Calculated properties

| Formula | Functional | Remark | Electron barrier from the first layer into the second layer [eV] |
|---|---|---|---|
| BaSnO3/LaScO3 interface on a (001) BaSn0.5Ge0.5O3 substrate | a dielectric-dependent hybrid + spin-orbit coupling | this method failed a lab check: barrier for electrons | 3.19 |